{"compound": "B2 TiCu", "space_group": "Pm-3m, No. 221", "system": "started as P4/mmm", "method": "BLYP", "remark": "doubtful: it includes the strain energy of another functional's geometry", "ΔE relative to P-6m2 [meV per atom]": -124.7}